Computed values

[HSE06] beta-Si3N4, Ti at an interstitial site (Ti(i)) (remark: a lower state may be missing; this method missed its lab check on levels): free-to-bound emission linewidth at 300 K (electron capture in charge state +2) = 0.53 eV
[DD-RSH-CAM] α-AlF3 (R-3c), Mo at an interstitial site (Mo(i)) (remark: a lower state may be missing; this method missed its lab check on levels): free-to-bound emission linewidth at 300 K (electron capture in charge state +3) = 0.89 eV
[HSE06] 4H-SiC (P6_3mc), As at an interstitial site (As(i)) (remark: a lower state may be missing; the guest may have taken a host atom's site; this method missed its lab check on levels): free-to-bound emission linewidth at 300 K (electron capture in charge state +2) = 0.52 eV
[HSE06] ordered In0.75Al0.25As (P-43m), Ru at the In position (Ru(In)), ordered phase of the alloy (remark: a lower state may be missing): FWHM at 300 K of the luminescence from hole capture by a centre of charge 0 = 0.26 eV
[DD-RSH-CAM] baddeleyite-type HfO2, Pd at an interstitial site (Pd(i)) (remark: a lower state may be missing; this method missed its lab check on levels): FWHM at 300 K of the luminescence from hole capture by a centre of charge +1 = 0.78 eV
[DD-RSH-CAM] rock salt MgO, P at the O position (P(O)) (remark: this method missed its lab check on levels): FWHM at 300 K of the luminescence from hole capture by a centre of charge -1 = 0.71 eV
[DD-RSH-CAM] rutile TiO2 (P42/mnm), interstitial Ta (remark: a lower state may be missing; an unsure finite-size correction; the guest may have taken a host atom's site; this method missed its lab check on levels): FWHM at 300 K of the luminescence from hole capture by a centre of charge +4 = 0.68 eV
[HSE06] zinc blende GaP (F-43m), Ge at the P position (Ge(P)) (remark: not checked against measurements): free-to-bound emission linewidth at 300 K (electron capture in charge state 0) = 0.29 eV
[DD-RSH-CAM] wurtzite AlN (P63mc), interstitial Ta (remark: a lower state may be missing; this method missed its lab check on levels): FWHM at 300 K of the luminescence from hole capture by a centre of charge +2 = 0.59 eV